SnNiPd2 (space group Fm-3m), on the lattice of Pd2AgSn by DFT (LDA) => DOS within ~0.2 eV of EF 0.684 states/eV per atom, average band velocity magnitude at EF 5.181 10⁵ m/s, highest spin magnetic moment among all atomic sites 0.000 μB
Ni2Mo3Ta (space group Fmm2) by DFT-PBEsol => DOS within ~0.2 eV of EF 0.949 states/eV per atom, shear modulus (VRH average) 113.0 GPa, modulus of elasticity (Hill average) 296.5 GPa, Poisson's ratio (Voigt–Reuss–Hill average) 0.312, longitudinal wave speed cL in a polycrystal 5.991 km/s, aggregate shear-wave velocity VS 3.132 km/s
Os3As2 (space group P-3m1) by DFT (LDA) => DOS within ~0.2 eV of EF 0.700 states/eV per atom
TiHfGe2 (space group P2/m) by DFT-HSE06 => DOS within ~0.2 eV of EF 0.264 states/eV per atom, average band velocity magnitude at EF 4.989 10⁵ m/s
NiCuSb (space group P4/nmm), on the lattice of RhNiSb by DFT-r2SCAN => DOS within ~0.2 eV of EF 0.639 states/eV per atom, unscreened plasma energy averaged over polarisation directions 5.356 eV, intraband plasma frequency ωp (E ∥ ab) 5.360 eV, intraband plasma energy for polarisation parallel to the c axis 5.350 eV, mean ρ0 × λ over crystal directions 9.602 10⁻¹⁶ Ω m², basal-plane resistivity scaling figure of merit (ρ0λ) 8.887 10⁻¹⁶ Ω m²
Co2TaMg (space group P4/mmm), +0.8% biaxial strain in the (001) plane by r2SCAN+rVV10 => DOS within ~0.2 eV of EF 0.470 states/eV per atom, average band velocity magnitude at EF 3.928 10⁵ m/s, spin polarization near EF 39.65 %, highest spin magnetic moment among all atomic sites 1.003 μB, E_strain 1.807 meV atom⁻¹, avg. in-plane stress (+ = tension) 2.581 GPa
Sn3Ni2 (space group P-3m1) by DFT (LDA) => DOS within ~0.2 eV of EF 0.536 states/eV per atom
FeSc3O (space group Pm-3m) by LDA+U+SOC => DOS within ~0.2 eV of EF 1.353 states/eV per atom, highest spin magnetic moment among all atomic sites 3.127 μB, maximum magnitude of the site-projected orbital moment 0.034 μB
HgZn2AgMg2 (space group C2/m) by DFT-PBEsol => DOS within ~0.2 eV of EF 0.266 states/eV per atom
Mo2TaZr (space group Fm-3m) by LDA (VWN) => DOS within ~0.2 eV of EF 1.159 states/eV per atom, average band velocity magnitude at EF 5.182 10⁵ m/s
CuGe2Te3 (space group Imm2) by DFT-r2SCAN => DOS within ~0.2 eV of EF 0.328 states/eV per atom
Ir3Ga2Al (space group P4/mmm), +1.5% biaxial strain in the (001) plane, other dimensions held by TM (remark: doubtful: the average over energy may be far from the value at the Fermi level itself, and can even change the other way) => DOS within ~0.2 eV of EF 0.430 states/eV per atom
Ru2BaKO6 (space group Pmmm) by DFT-r2SCAN => DOS within ~0.2 eV of EF 0.284 states/eV per atom, spin polarization near EF 11.07 %, highest spin magnetic moment among all atomic sites 1.398 μB
Cu3Pd (space group P63/mmc) by DFT-r2SCAN => DOS within ~0.2 eV of EF 0.323 states/eV per atom
V2CuGa (space group P4/mmm) by LDA (VWN) => DOS within ~0.2 eV of EF 0.918 states/eV per atom, average band velocity magnitude at EF 3.049 10⁵ m/s
L12 Ni3Cr by SCAN => DOS within ~0.2 eV of EF 1.050 states/eV per atom, average band velocity magnitude at EF 2.052 10⁵ m/s, spin polarization near EF 70.69 %, highest spin magnetic moment among all atomic sites 2.794 μB
CuCoW (space group Imm2), on the lattice of WCoPt by HISS => DOS within ~0.2 eV of EF 0.449 states/eV per atom, average band velocity magnitude at EF 4.995 10⁵ m/s
In3Cu2 (space group P-3m1) by DFT-PBEsol => DOS within ~0.2 eV of EF 0.394 states/eV per atom, elastic modulus C11 95.41 GPa, elastic modulus C12 74.73 GPa, elastic modulus C13 61.94 GPa, elastic modulus C33 106.2 GPa, elastic modulus C44 8.90 GPa
InPt2Zn (space group Pmm2), -0.5% biaxial strain in the (010) plane by r2SCAN+SOC => DOS within ~0.2 eV of EF 0.262 states/eV per atom, average band velocity magnitude at EF 10.68 10⁵ m/s, E_strain 0.576 meV atom⁻¹, avg. in-plane stress (+ = tension) -1.250 GPa
NbRu2Ni (space group P4/mmm) by DFT-r2SCAN => DOS within ~0.2 eV of EF 0.798 states/eV per atom, average band velocity magnitude at EF 4.427 10⁵ m/s
PbTi2Zr2As (space group I4mm) by vdW-DF-C09 => DOS within ~0.2 eV of EF 0.841 states/eV per atom
Ni5Zr (space group Cmmm), +1.6% uniaxial strain along [010] by AM05 => DOS within ~0.2 eV of EF 0.999 states/eV per atom, E_strain 1.346 meV atom⁻¹, uniaxial stress σ (positive in tension) 2.107 GPa
Zr2S2SeTe (space group P3m1), on the lattice of Pt2S2SeTe by DFT-r2SCAN => DOS within ~0.2 eV of EF 0.174 states/eV per atom
SnCu2O3 (space group Imm2) by LDA+U => DOS within ~0.2 eV of EF 0.139 states/eV per atom